Computed values

Compound, Case, Method, Remark, Result
"GaN (wurtzite), Zn content 16.7% and Hf content 16.7% of cation sites", "cell relaxed to zero stress, single Ga32Zn8Hf8N48 SQS, lowest-energy polarization inversion path found with no imposed uniformity, 48 f.u.", HSE06 on r2SCAN+rVV10 geometries, -, computed band gap (at the transition state) 2.60 eV
beta-Ga2O3 (C2/m) containing 3.2×10²¹ hafnium atoms per cubic centimeter in place of 8.33% of its gallium atoms, "periodic array of neutral dopants, site beside 6 O, at the undoped r2SCAN lattice", DFT-r2SCAN, the same calculation in HSE06 missed its lab check, spin–orbit coupling (SOC) correction to the optical mass for rigid-band filling of the pure host to the same electron density 0.0 %
"Si(100)-(2×1) slab with one H per dimer atom, after 0.8 HCl molecules per nm² are adsorbed", 1.18 nm² surface cell, r2SCAN+rVV10, "a rebuilt layer, which a real surface needn't reach; this method missed its lab check on level shifts", "highest occupied state of the slab relative to the vacuum level -5.44 eV; lowest empty electronic level of the slab, measured from vacuum -3.97 eV"
argutite (germanium oxide), "bromine dopant on an oxygen site, at the chemical-potential limit giving the lowest formation energy, Δμ(Br) = -1.08 eV, Δμ(O) = -2.73 eV (elemental references)", r2SCAN with HSE06 band edges + a hydrogenic model with r2SCAN's band mass, not converged with the cell's size; not checked against measurements, charge-state 0 formation energy (E_F at the VB maximum) 6.87 eV
α-quartz SiO2(0001) with 9.7 geminal silanols per nm², "etch step (*O)Si(OH)3 + H2O(g) → *OH + Si(OH)4(g) (H2O breaking the last Si-O back bond; once the site has reacted with 1 H2O), 1.44 nm² cell", HSE06-D3(BJ)//r2SCAN+rVV10 with a CCSD(T) cluster correction, not checked against measurements; a better way to the gas may need less, E_des of the gaseous product 1.42 eV
oxidation of the Ge–Si bond in the SiGe cluster model Ge(SiH3)2(OH)-SiH3 by HO2⁻ in water, "3 additional explicit water molecules, 1 M etchant, stepwise oxidation", LC-ωPBE-D3(BJ)/SMD//B3LYP-D4, this method missed its lab check; ωB97M-V's barriers for Ge and SiGe are far above those from measured etch rates, ΔG‡ at 25 °C (maximum rise in G from the reactants or any prior minimum) 76.8 kJ/mol; log10 of the per-bond transition state theory rate in s⁻¹ at 25 °C in 1 M etchant -0.7
gas-phase dissociative electron attachment e⁻ + nPrOH → CH3CH2CH2O⁻ + H, parent molecule: 1-propanol, B2GP-PLYP-D3(BJ)//ωB97X-D3(BJ), not checked against measurements, 0 K thermochemical threshold energy 2.64 eV
CoH(PF3)4 adsorbed on Co(0001), -, rev-vdW-DF2, -, max. Co-P bond length (adsorbate) 2.08 angstrom; max. F-P bond length (adsorbate) 1.58 angstrom; length of the Co–H bond in the adsorbed state 1.51 angstrom